Computed values

BiBrTe on MoS2 was studied in r2SCAN+rVV10 with HSE06 band edges (remark: this method failed a lab check: barrier for holes), where its ΔEv (MoS₂ relative to BiBrTe) equals -0.356 eV.
Sb₂Te₃/BiBrTe bilayer was studied in r2SCAN+rVV10 with HSE06 band edges (remark: this method failed a lab check: barrier for holes), where its ΔEv (BiBrTe relative to Sb₂Te₃) equals -0.668 eV.
Within r2SCAN+rVV10 with HSE06 band edges, In2Se3-tet on PbBi2Te4 (remark: this method failed a lab check: barrier for holes) is found to have a ΔEv (PbBi₂Te₄ relative to In₂Se₃-tet) of -0.026 eV.
Within r2SCAN+rVV10 with HSE06 band edges, Mo0.75W0.25Se2 on BiITe (remark: this method failed a lab check: barrier for holes) is found to have a ΔEv (BiITe relative to Mo₀.₇₅W₀.₂₅Se₂) of -0.180 eV.
SnS2 on BiTeI was studied in r2SCAN+rVV10 with HSE06 band edges (remark: this method failed a lab check: barrier for holes), where its ΔEv (BiTeI relative to SnS₂) equals 1.057 eV.
Within r2SCAN+rVV10 with HSE06 band edges, BiTeBr/PtSe₂ bilayer (remark: this method failed a lab check: barrier for holes) is found to have a ΔEv (PtSe₂ relative to BiTeBr) of 1.024 eV.
GaS/BiBrTe bilayer was studied in r2SCAN+rVV10 with HSE06 band edges (remark: this method failed a lab check: barrier for holes), where its ΔEv (BiBrTe relative to GaS) equals 0.975 eV.
Bi₂Te₂S/Cu₂WS₄ bilayer was studied in r2SCAN+rVV10 with HSE06 band edges (remark: this method failed a lab check: barrier for holes), where its ΔEv (Cu₂WS₄ relative to Bi₂Te₂S) equals -0.732 eV.
GeBi₂Te₄/BiTeI bilayer was studied in r2SCAN+rVV10 with HSE06 band edges (remark: unreliable, as it has next to no gap; this method failed a lab check: barrier for holes), where its ΔEv (BiTeI relative to GeBi₂Te₄) equals -0.971 eV.
Bi₂Te₂S/phosphorene bilayer was studied in r2SCAN+rVV10 with HSE06 band edges (remark: this method failed a lab check: barrier for holes), where its ΔEv (phosphorene relative to Bi₂Te₂S) equals 0.226 eV.
BiBrTe on MoSi2N4 was studied in r2SCAN+rVV10 with HSE06 band edges (remark: this method failed a lab check: barrier for holes), where its ΔEv (MoSi₂N₄ relative to BiBrTe) equals -0.162 eV.
BiTeCl/InSe bilayer was studied in r2SCAN+rVV10 with HSE06 band edges (remark: this method failed a lab check: barrier for holes), where its ΔEv (InSe relative to BiTeCl) equals 0.704 eV.
MoSi₂N₄/PtSe₂ bilayer was studied in r2SCAN+rVV10 with HSE06 band edges (remark: this method failed a lab check: barrier for holes), where its ΔEv (PtSe₂ relative to MoSi₂N₄) equals 0.180 eV.